With r²SCAN+rVV10, we obtain for the reaction O-H* + HfCl4 → O-HfCl3* + HCl at a full inhibitor layer of pivalic acid (bound by tBuCOOH + OH* → C5H9O2* + H2O; 2.8 per nm²), less one molecule per cell, on amorphous SiO$_2$ surface bearing 4.1 OH groups per nm² (1.45 nm² cell) (remark: one patch of a glass that a learned potential made; the slab has a lower form) a Bader net atomic charge of the reacting O at the saddle point of -1.50 e, a Bader net atomic charge of the reacting H at the saddle point of 0.48 e, a Bader net atomic charge of the reacting Hf at the saddle point of 2.57 e and a Bader net atomic charge of the reacting Cl at the saddle point of -0.50 e.
With r²SCAN+rVV10, we obtain for the reaction Ru(tmm)(CO)3 → Ru(tmm)(CO)2* + CO (Ru(tmm)(CO)3 = tricarbonyl(trimethylenemethane)ruthenium) at a full inhibitor layer of butylphosphonic acid (bound by BuPO3H2 + OH* → PC4H10O3* + H2O; 3.3 per nm²) on amorphous HfO$_2$ surface bearing 6.7 OH groups per nm² (1.19 nm² cell) (remark: an unconfirmed saddle; one patch of a glass that a learned potential made) a Bader net atomic charge of the reacting O at the saddle point of -1.23 e, a Bader net atomic charge of the reacting Ru at the saddle point of 0.90 e and a Bader net atomic charge of the reacting C at the saddle point of 1.18 e.
Calculations on the reaction [C4H10O3Si]H* + MoO2Cl2 → [C4H10O3Si]MoO2Cl* + HCl at a full inhibitor layer of butyltrihydroxysilane (bound by Si(nBu)(OH)3 + OH* → SiC4H11O3* + H2O; 3.6 per nm²) on amorphous Al$_2$O$_3$ surface bearing 7.2 OH groups per nm² (1.11 nm² cell) with r²SCAN+rVV10 (remark: an unconfirmed saddle; one patch of a glass that a learned potential made; the slab has a lower form) yield a Bader net atomic charge of the reacting O at the saddle point of -1.40 e, a Bader net atomic charge of the reacting H at the saddle point of 0.51 e, a Bader net atomic charge of the reacting Mo at the saddle point of 2.55 e and a Bader net atomic charge of the reacting Cl at the saddle point of -0.52 e.
Calculations on the reaction C3H9Si* + H2 → C3H10Si + H* at a full inhibitor layer of (dimethylamino)trimethylsilane (bound by SiMe3(NMe2) + H* → SiC3H9* + C2H7N; 3.0 per nm²) on hydroxylated ZrO$_2$(-111) in the monoclinic phase, with 4.5 bridging OH/nm² (1.33 nm² cell) with r²SCAN+rVV10 yield a Bader net atomic charge of the reacting O at the saddle point of -1.45 e and a Bader net atomic charge of the reacting Si at the saddle point of 2.99 e.
With r²SCAN+rVV10, we obtain for the reaction O-H* + HfCl4 → O-HfCl3* + HCl at a full inhibitor layer of 3-hexyne (bound by hexyne + H* → C6H11*; 2.8 per nm²), less one molecule per cell, on Cu$_2$O(100) with a bridging OH density of 5.6 nm⁻², as a model of the native oxide on Cu (1.43 nm² cell) (remark: an unconfirmed saddle; other bonds change too) a Bader net atomic charge of the reacting O at the saddle point of -1.24 e, a Bader net atomic charge of the reacting H at the saddle point of 0.43 e, a Bader net atomic charge of the reacting Hf at the saddle point of 2.53 e and a Bader net atomic charge of the reacting Cl at the saddle point of -0.49 e.